Computed values

* a-Al2O3 with a surface OH coverage of 7.2 per nm², MoF6 adsorbed on a full inhibitor layer of acetic acid (bound by AcOH + OH* → C2H3O2* + H2O; 5.4 per nm²), 1.11 nm² cell, gas at 10 Pa: transition-state theory on HSE06-D3(BJ)//r2SCAN+rVV10 (remark: not checked against measurements; one patch of a glass that a learned potential made; the inhibitors move aside, over an unknown barrier; the reference layer relaxed to a lower form; the slab has a lower form; with estimated vibrations) log10 of the equilibrium fractional coverage by the intact molecule at 400 °C, ignoring reactions -11.5
* clean Cu(111), RuO4 adsorbed on a full inhibitor layer of 1-octanethiol (bound by OctSH → C8H17S* + ½ H2; 6.1 per nm²), less one molecule per cell,, 1.48 nm² cell, gas at 10 Pa: transition-state theory on rev-vdW-DF2//r2SCAN+rVV10 (remark: not checked against measurements; with estimated vibrations) log10 of the equilibrium fractional coverage by the intact molecule at 250 °C, ignoring reactions 0.0
* a-HfO2 with a surface OH coverage of 6.7 per nm², tetrakis(dimethylamido)hafnium adsorbed on a full inhibitor layer of benzoic acid (bound by PhCOOH + OH* → C7H5O2* + H2O; 5.0 per nm²), less one molecule per cell,, 1.19 nm² cell, gas at 10 Pa: transition-state theory on r2SCAN+rVV10 (remark: not checked against measurements; one patch of a glass that a learned potential made; with estimated vibrations) log10 of the equilibrium fractional coverage by the intact molecule at 250 °C, ignoring reactions -8.8
* pristine (100) surface of TiN, bis(acetylacetonato)dioxomolybdenum adsorbed, 1.78 nm² cell, gas at 10 Pa: transition-state theory on optB88-vdW//r2SCAN+rVV10 (remark: not checked against measurements; crowded by its periodic images; the adsorbed molecule has a nearly broken bond) log10 of the equilibrium fractional coverage by the intact molecule at 250 °C, ignoring reactions 0.0
* bare Ru(0001), (cyclopentadienyl)tris(dimethylamido)hafnium adsorbed on a full inhibitor layer of octylphosphonic acid (bound by OctPO3H2 → PC8H18O3* + ½ H2; 5.7 per nm²), less one molecule per cell,, 1.57 nm² cell, gas at 10 Pa: transition-state theory on rev-vdW-DF2//r2SCAN+rVV10 (remark: not checked against measurements; the reference layer relaxed to a lower form; with estimated vibrations) log10 of the equilibrium fractional coverage by the intact molecule at 250 °C, ignoring reactions -9.8
* amorphous SiO2 carrying chemisorbed O-Co(C5H5)* (from CoCp2 + O-H*, CpH eliminated), 4.1 OH per nm², H2 adsorbed, 1.45 nm² cell, gas at 10 Pa: transition-state theory on r2SCAN+rVV10 (remark: not checked against measurements; one patch of a glass that a learned potential made; the precursor's own reaction is doubtful; the slab has a lower form) log10 of the equilibrium fractional coverage by the intact molecule at 250 °C, ignoring reactions -6.7
* bare W(110), H2 adsorbed on a full inhibitor layer of 2,2,6,6-tetramethyl-3,5-heptanedione (enol) (bound by Hthd → C11H19O2* + ½ H2; 1.3 per nm²), 1.48 nm² cell, gas at 10 Pa: transition-state theory on r2SCAN+rVV10 (remark: this method missed its lab check on layers' densities and losses) log10 of the equilibrium fractional coverage by the intact molecule at 250 °C, ignoring reactions -7.1
* La2O3(0001) (hexagonal, hydroxylated, 10.0 OH/nm²), bis(ethylcyclopentadienyl)ruthenium adsorbed on a full inhibitor layer of butanethiol (bound by BuSH + OH* → C4H9S* + H2O; 5.8 per nm²), less one molecule per cell,, 1.20 nm² cell, gas at 10 Pa: transition-state theory on r2SCAN+rVV10 (remark: not checked against measurements; the slab has a lower form; the surface has many forms, and lower ones may exist; with estimated vibrations) log10 of the equilibrium fractional coverage by the intact molecule at 250 °C, ignoring reactions -7.5
* Si(100) (2×1) reconstructed surface with every dimer atom capped by one Cl, tricarbonyl(trimethylenemethane)ruthenium adsorbed, 1.18 nm² cell, gas at 10 Pa: transition-state theory on HSE06-D3(BJ)//r2SCAN+rVV10 (remark: not checked against measurements) log10 of the equilibrium fractional coverage by the intact molecule at 250 °C, ignoring reactions -9.8